DFT results

pristine NiSi(010) in the Pnma setting with b as the smallest lattice parameter, surface Ni atom (bonded to 4 Si, and to As of the adsorbate; 0.2 Å above the adsorbate-free surface's top heavy atom) beside intact adsorbed AsH3, adsorbate coverage of 0.89 per nm² | r²SCAN+rVV10 (remark: the thin slab distorts; the surface is metastable, as it has a lower form; at best metastable, as a reacted form is lower) | shortest bond length Ni-Si 2.25 Å | longest bond length Ni-Si 2.36 Å | bond length Ni-As (to the adsorbate) 2.33 Å